First-principles data

With LAK on r2SCAN geometries, we obtain for a Zn atom (neighbours O at 1.92, 1.92 and 2.01 Å; nearest metal Zn at 2.53 Å; 2.18 Å from the defect) at an O vacancy (charge +1; the missing O was bonded to 5 Zn; nearest metals Zn at 2.2 Å, Zn at 2.2 Å, Zn at 2.3 Å, Zn at 2.4 Å and Zn at 2.7 Å) in amorphous gallium-zinc oxide (1:5 Ga:Zn) (remark: not checked against measurements; a learned potential made the glass; it may ionize in a larger cell; the isotropic part lacks core polarization; this form is never the stable one in HSE06) an A_iso(⁶⁷Zn) of 147 MHz, a principal ⁶⁷Zn HFCC (smallest in magnitude) of 136 MHz, a ⁶⁷Zn hyperfine tensor eigenvalue of second-largest magnitude of 139 MHz and a largest-magnitude principal value of the ⁶⁷Zn hyperfine tensor of 167 MHz.
With r²SCAN, we obtain for a Zn atom (neighbours O at 1.86, 1.96 and 2.13 Å; H at 1.67 Å; nearest metal Ga at 2.68 Å; 1.67 Å from the defect) at interstitial H (charge 0; as H on metal; nearest metals Zn at 1.7 Å, Zn at 1.7 Å, Zn at 3.3 Å, Ga at 3.4 Å and In at 3.5 Å) in amorphous multicomponent oxide with In, Ga and Zn cations in a mole ratio of 1:1:4 (remark: a learned potential made the glass; the structure isn't a minimum in HSE06; the isotropic part lacks core polarization; this form is never the stable one in HSE06) an A_iso(⁶⁷Zn) of -8.9 MHz, a principal ⁶⁷Zn HFCC (smallest in magnitude) of 7.6 MHz, a ⁶⁷Zn hyperfine tensor eigenvalue of second-largest magnitude of -12.4 MHz and a largest-magnitude principal value of the ⁶⁷Zn hyperfine tensor of -21.9 MHz.
Calculations on a Zn atom (neighbours O at 1.95, 1.99, 2.04 and 2.44 Å; nearest metal Zn at 2.97 Å; 1.84 Å from the defect) at an O vacancy (charge +1; the missing O was bonded to 4 Zn; nearest metals Zn at 1.8 Å, Zn at 1.8 Å, Zn at 1.9 Å, Zn at 2.1 Å and Ga at 3.4 Å) in amorphous In-Ga-Zn oxide (In:Ga:Zn = 5:1:6) with HSE06 on r2SCAN geometries (remark: not checked against measurements; a learned potential made the glass; it may ionize in a larger cell; the isotropic part lacks core polarization; this form is never the stable one in HSE06) yield an A_iso(⁶⁷Zn) of 150 MHz, a principal ⁶⁷Zn HFCC (smallest in magnitude) of 143 MHz, a ⁶⁷Zn hyperfine tensor eigenvalue of second-largest magnitude of 144 MHz and a largest-magnitude principal value of the ⁶⁷Zn hyperfine tensor of 164 MHz.
With r²SCAN, we obtain for a Zn atom (neighbours O at 1.86, 1.91 and 1.92 Å; nearest metal Zn at 2.98 Å; 2.32 Å from the defect) at an O vacancy (charge +1; the missing O was bonded to 1 In, 1 Ga and 2 Zn; nearest metals Ga at 1.9 Å, Zn at 2.0 Å, Zn at 2.3 Å, In at 2.8 Å and Ga at 3.5 Å) in amorphous In-Ga-Zn oxide (In:Ga:Zn = 1:3:6) (remark: not checked against measurements; a learned potential made the glass; the isotropic part lacks core polarization; this form is never the stable one in HSE06) an A_iso(⁶⁷Zn) of -8.7 MHz, a principal ⁶⁷Zn HFCC (smallest in magnitude) of -5.2 MHz, a ⁶⁷Zn hyperfine tensor eigenvalue of second-largest magnitude of -10.0 MHz and a largest-magnitude principal value of the ⁶⁷Zn hyperfine tensor of -10.9 MHz.